Computed values

We ran GGA-PBEsol on CaGeTe2 (P4/mmm) and found that its elastic modulus C$_{13}$ is 10.72 GPa, its elastic modulus C$_{33}$ is 123.3 GPa, its elastic modulus C$_{44}$ is 15.02 GPa, its ν (Hill average) is 0.252, its longitudinal wave velocity of the polycrystalline aggregate is 3.997 km/s and its polycrystalline shear wave velocity is 2.303 km/s.